Calculated properties

Task: estimate the optB88-vdW result for Co4PtNi2Al (R-3m).
Answer: magnetic moment per atom 0.82 μB per atom

Q: What does GLLB-SC give for ordered Sn1.5Ge1.5N4 (R3)?
A: The calculated E_g is 1.81 eV.

Task: estimate the DFT-r2SCAN result for ordered Mg0.5Zn0.5S0.25Te0.75 (Pmm2).
Answer: orientationally averaged effective hole mass (harmonic average) 0.504 m_0

Q: What does DFT-r2SCAN give for PtNi2Si6 (P-3m1) (constrained to the CoNi2Si6 lattice)?
A: The near-Fermi-level density of states (DOS, window half-width ≈ 0.2 eV) is 0.239 states/eV per atom.